Computed values

N(CH₃)₂ overlayer on tetragonal WSi₂(112) with Si termination, slab area 1.24 × 10⁻¹⁴ cm² per cell by rev-vdW-DF2 (remark: not checked against measurements; the surface itself rearranges; a forced packing, past saturation) → adsorbate formation energy, averaged over all adsorbates at 7.2/nm², with respect to CH₄(g), NH₃(g) and H₂(g) 1.89 eV
dissociative ionization of gas-phase SiHF₂Cl by electron impact to give SiHF₂⁺ + Cl + 2e⁻ by PBE0-D3(BJ)//ωB97X-D3(BJ) (remark: not checked against measurements) → thermodynamic energy threshold E_thr at 0 K 13.40 eV
NH₂-functionalized (101) face of α-cristobalite SiO₂ (4.9 groups/nm²), band of the N-H stretch of weakly hydrogen-bonded NH2 bonded to Hf and Si (one mode per cell) at the reacting site after the step N-H* + Hf(NEtMe)4 → N-Hf(NEtMe)3* + HNEtMe, computational cell 1.6 nm² in area by rev-vdW-DF2 (remark: not checked against measurements; one of several forms of this termination; the product may have lower forms) → surface-normal component of the infrared intensity per cell 0.9 km/mol
the gas-phase abstraction Ru(EtCp)2 + OH → Ru(cyclo[C(CHCH3)CHCHCHCH])(EtCp) + H2O by PBE0-D3(BJ)//ωB97X-D3(BJ) (remark: the same calculation in ωB97M-V missed its lab check on transition metals' reaction enthalpies) → ΔH of reaction at 298 K -117.6 kJ mol⁻¹
monoclinic Ga₂O₃, native gallium interstitial, spin state with total moment 0 μB for defect charge +3 and 1 μB for defect charge +2 by HISS (remark: one charge is never the lowest (negative U); from an extrapolated curve; such barriers missed their lab check, and real ones can be far lower) → electron capture barrier Eb (classical, CCD, initial charge state q = +3) 0.06 eV, Marcus activation energy for electron capture by the defect in charge state +3 0.08 eV
the aqueous reaction H8N4Si2 (SMILES N[Si]1(N)N[SiH2]N1) + H3PO4 → Si(NH2)2(NHSiH2NH2)(OP(O)(OH)2), undissociated molecules at 1 mol/L in pure water, no explicit solvent by ωB97M-V/SMD//B3LYP-D4 (remark: checked against only a few measurements) → ΔG at 25 °C -126.9 kJ mol⁻¹, electronic reaction energy -188.1 kJ mol⁻¹
the gas-phase reaction Al(Me-amd)(CH3)2 → AlH(CH3)2 + CH3NC(CH3)NCH2, Me-amd: N,N'-dimethylacetamidinate by ωB97M(2)//PBE0-D3(BJ) (remark: the same calculation in ωB97M-V missed its lab check) → molar reaction enthalpy at 298 K 314.2 kJ mol⁻¹
CF₃C(O)O adsorbed on the Rh(211) surface by r²SCAN+rVV10//rev-vdW-DF2 (remark: the same calculation in rev-vdW-DF2 missed its lab check; the slab's lower magnetic state isn't used) → formation energy ΔEf with respect to gaseous H₂O, CH₄, HF and H₂ 3.45 eV
scission of surface-bound Ti(CH₃)₂ into surface-bound Ti(CH₃) and CH₃ on the N/Ti termination of TiN(100) by harmonic transition-state theory on optB88-vdW//rev-vdW-DF2 (remark: the same calculation in rev-vdW-DF2 missed its lab check on barriers) → decadic logarithm of the forward rate coefficient in s⁻¹ at 200 °C -1.2, decadic logarithm of the forward rate coefficient in s⁻¹ at 300 °C 1.7, decadic logarithm of the forward rate coefficient in s⁻¹ at 400 °C 3.7, log10 of the reverse reaction rate per site in s⁻¹ at unit coverages and 300 °C 12.3
Σ73 (1 1 12)[1-10] symmetric tilt grain boundary in bcc Mo by r²SCAN + Landauer transport (remark: this method missed its lab check; may depend on the cell's size) → specific resistance (resistance × area) 0.508 fΩ m², average electron reflection coefficient 38.6 %, Landauer conductance per unit area 0.7593 ×10¹⁵ S/m²
gas-phase reaction SnCl3(NHiPr) → SnHCl3 + HN=CMe2 by r²SCAN-D4//PBE0-D3(BJ) (remark: not checked against measurements) → enthalpy change of the reaction at 298 K 88.8 kJ mol⁻¹
the reaction CH3C* → CH2C* + H* on Ru(10-15) by harmonic transition-state theory on r²SCAN+rVV10//rev-vdW-DF2 (remark: the same calculation in rev-vdW-DF2 missed its lab check on barriers) → decadic logarithm of the forward rate coefficient in s⁻¹ at 200 °C 8.5, decadic logarithm of the forward rate coefficient in s⁻¹ at 300 °C 9.1, decadic logarithm of the forward rate coefficient in s⁻¹ at 400 °C 9.6, log10 of the reverse reaction rate per site in s⁻¹ at unit coverages and 300 °C 3.8
reaction CoH(PF3)4(g) + Al(CH3)3(g) → CoAl(s) + 4 PF3(g) + C2H6(g) + CH4(g) by RPBE//rev-vdW-DF2 (remark: this method missed its lab check, putting depositions too far uphill) → ΔE_rxn (electronic) -0.97 eV, Gibbs free energy change at 200 °C for gaseous reactants and products each at 1 bar -3.64 eV, Gibbs free energy change at 300 °C for gaseous reactants and products each at 1 bar -4.17 eV, Gibbs free energy change at 400 °C for gaseous reactants and products each at 1 bar -4.69 eV
an antiparallel bilayer of boron phosphide on WS2 in AbA Ac stacking, sites lettered from the bottom, anions in capitals, strained to a common lattice by HSE06-D3(BJ) on r²SCAN+rVV10 geometries (remark: not checked against measurements; sensitive to the layer spacing, which this method didn't relax) → energy relative to AbA Ba stacking 38.70 meV per unit cell
bare Pt(111), reaction Ru(dmbd)(CO)3 → Ru(dmbd)(CO)2* + CO* (Ru(dmbd)(CO)3 = tricarbonyl(2,3-dimethylbutadiene)ruthenium), 1.07 nm² cell by optB88-vdW//r²SCAN+rVV10 (remark: r2SCAN+rVV10 missed its lab check on barriers; its electronic state is in doubt) → transition-state energy referenced to the reactants at infinite separation -2.27 eV
C₂H₂* -> 2 CH* on Si-terminated tetragonal MoSi₂(112) by harmonic transition-state theory on r²SCAN+rVV10//rev-vdW-DF2 (remark: the same calculation in rev-vdW-DF2 missed its lab check on barriers; the surface itself rearranges) → decadic logarithm of the forward rate coefficient in s⁻¹ at 200 °C 1.0, decadic logarithm of the forward rate coefficient in s⁻¹ at 300 °C 3.1, decadic logarithm of the forward rate coefficient in s⁻¹ at 400 °C 4.6, log10 of the reverse reaction rate per site in s⁻¹ at unit coverages and 300 °C -2.7, log10 of the reactive sticking coefficient at 300 °C 0.0
F⁻-induced Si–O bond scission in Si(CH₃)₂F–OSiH₃ (low-k SiCOH cluster model) in aqueous solution, 3 added explicit waters, c(etchant) = 1 mol/L, along the associative path by ωB97M-V/SMD//B3LYP-D4 (remark: this method missed its lab check) → relative electronic energy of the pre-reactive complex (separated reactants set to zero) -25.7 kJ mol⁻¹, electronic energy ΔE of the first TS (formation of the silicon-fluorine bond) with the isolated reactants as zero -26.1 kJ mol⁻¹, electronic energy of INT (adduct) relative to infinitely separated reactants -34.6 kJ mol⁻¹, ΔE_elec of the Si–O bond-breaking transition state TS2 vs. separated reactants 6.5 kJ mol⁻¹, ΔE_elec of the product complex vs. separated reactants -28.5 kJ mol⁻¹
Si in place of C close to the boundary between the SiO₂ film and the 4H-SiC(112̄0) substrate, 0.3 Å into the 4H-SiC from interface 2, at a site bonded to 1 O + 3 Si, Fermi level at the VBM of 4H-SiC, against Si and graphite by HISS (remark: one site in one model; includes a wider rearrangement of the stack; its depth differs with its charge; not checked against measurements) → formation energy of the +2 charge state -1.92 eV, formation energy of the -1 charge state 5.75 eV
Mg at the Rh(111)/α-Al₂O₃(0001) coincidence interface with Al-terminated α-Al₂O₃, one impurity atom per 0.75 nm², near-coincidence match of 3:1 surface cells, in-plane rotation 30°, misfit accommodated by straining Al₂O₃ -2.2% and -2.2% by DFT (r2SCAN) (remark: this method missed its lab check; an idealized interface, with no sites tried inside the Al2O3; the cell's two interfaces act on each other across the thin layer; a lower structure may exist; a lower, rearranged form isn't counted; the host has moments that may be an artifact) → change in Griffith work of interfacial separation per solute atom (Rice-Wang, negative if embrittling), solute on the rhodium fracture surface -0.24 eV, ΔW_sep per unit area, solute staying with the Rh slab on separation -0.05 J/m²
ZrF(OH)₃ → ZrF(OH)₂ + OH (gas phase) by CCSD(T)//ωB97X-D3(BJ) (remark: not checked against measurements) → BDE(0 K) 5.48 eV
polar orthorhombic (Pca21) HfO2 with Sc on 6.25% of the cation sites and compensating vacancies on 1.56% of the O sites, (001) film at -1% biaxial strain, one quasi-random Hf30Sc2O63 cell, single domain, axis 1 the long one and 3 along the polarization as counted from fluorite by DFT (PBEsol) (remark: not checked against measurements) → elastic constant C11 413 GPa, elastic constant C22 394 GPa, elastic constant C33 404 GPa, elastic constant C23 140 GPa, elastic constant C13 131 GPa, elastic constant C12 174 GPa
gaseous InCl2(NEtMe), name: dichloro(ethylmethylamido)indium by ωB97M-V//ωB97X-D3(BJ) → N 2p AO contribution to the ionized MO (vertical ionization) 71 %, H 1s AO contribution to the ionized MO (vertical ionization) 18 %, √⟨r²⟩ of the orbital emptied upon vertical ionization 1.6 Å
barium-doped ZrO₂, monoclinic P21/c polymorph, 6.25% cation-site substitution, 3.12% of O sites vacant as compensation, film constrained in plane to the (111) net of the polar phase, biaxially strained by +2%, own lowest-energy orientation, alloy modeled by one Zr₃₀Ba₂O₆₂ SQS by r²SCAN+rVV10 → volume per cation site 34.62 Å³, mean in-plane stress (tensile positive) -1.4 GPa
gas-phase dissociation W(OMe)3⁻ → W(OMe)2⁻ + OCH3 by ωB97M-V//ωB97X-D3(BJ) (remark: not checked against measurements) → E_diss at 0 K 3.72 eV